compound	space group	theory	result
tetragonal SrMg2Ag4	I4/mmm, No. 139	DFT-r2SCAN	mean Bader effective charge QB of Sr 1.39 e; mean Bader effective charge QB of Mg 1.46 e; mean Bader effective charge QB of Ag -1.07 e
tetragonal AgV2F11	I4/mcm, No. 140	DFT-r2SCAN	mean Bader effective charge QB of Ag 0.96 e; mean Bader effective charge QB of V 2.62 e; mean Bader effective charge QB of F -0.56 e
monoclinic Ag3Mg2(PO4)3	C2/c, No. 15	DFT-r2SCAN	mean Bader effective charge QB of Ag 0.96 e; mean Bader effective charge QB of Mg 1.78 e; mean Bader effective charge QB of P 3.87 e; mean Bader effective charge QB of O -1.50 e
tetragonal Fe6CoRh	P4/mmm, No. 123	DFT-r2SCAN	mean Bader effective charge QB of Fe 0.19 e; mean Bader effective charge QB of Co -0.25 e; mean Bader effective charge QB of Rh -0.88 e
tetragonal Ni15PdZn4	P4/mmm, No. 123	DFT-r2SCAN	mean Bader effective charge QB of Ni -0.06 e; mean Bader effective charge QB of Pd -0.35 e; mean Bader effective charge QB of Zn 0.32 e
monoclinic Zr2Se3	C2/m, No. 12	DFT-r2SCAN	mean Bader effective charge QB of Zr 1.81 e; mean Bader effective charge QB of Se -1.21 e
Cs3Y2NpS6	C2/m	r2SCAN+rVV10	mean Bader effective charge QB of Cs 0.78 e; mean Bader effective charge QB of Y 2.03 e; mean Bader effective charge QB of Np 1.90 e; mean Bader effective charge QB of S -1.39 e
tetragonal Ho2CdGe2	P4/mbm, No. 127	DFT-r2SCAN	mean Bader effective charge QB of Ho 1.49 e; mean Bader effective charge QB of Cd -0.38 e; mean Bader effective charge QB of Ge -1.30 e
monoclinic YPd3Ge2	C2/m, No. 12	DFT-r2SCAN	mean Bader effective charge QB of Y 1.80 e; mean Bader effective charge QB of Pd -0.56 e; mean Bader effective charge QB of Ge -0.05 e
La2Pd4Cu3	Cmce	DFT-r2SCAN	mean Bader effective charge QB of La 1.51 e; mean Bader effective charge QB of Pd -0.68 e; mean Bader effective charge QB of Cu -0.10 e
triclinic Ce4Mo4Al7C3	P-1, No. 2	DFT-r2SCAN	mean Bader effective charge QB of Ce 1.20 e; mean Bader effective charge QB of Mo 0.50 e; mean Bader effective charge QB of Al -0.32 e; mean Bader effective charge QB of C -1.50 e
monoclinic Y4PS2	C2/m, No. 12	DFT-r2SCAN	mean Bader effective charge QB of Y 1.44 e; mean Bader effective charge QB of P -2.38 e; mean Bader effective charge QB of S -1.70 e